[r2SCAN+U] NiHf2O6 in Pbcn: net spin moment = 0.00 Bohr magnetons per atom
[r2SCAN+rVV10] La2Mo2Te5 in Pmma: net spin moment = 0.00 Bohr magnetons per atom
[DFT-r2SCAN] Ti5NbNi4 in P4/m: net spin moment = 0.00 Bohr magnetons per atom
[DFT-HSE06] Fe2GeO5 in P-1: net spin moment = 0.00 Bohr magnetons per atom
[DFT-r2SCAN] YZr2NbO8 in I-42m: net spin moment = 0.00 Bohr magnetons per atom
[DFT-r2SCAN] Hf2MnCo in Fm-3m: net spin moment = 0.00 Bohr magnetons per atom
[DFT-r2SCAN] Ti3VFe4Sb4 in Pm: net spin moment = 0.04 Bohr magnetons per atom
[r2SCAN+rVV10] CuGaGeP3 in C2: net spin moment = 0.00 Bohr magnetons per atom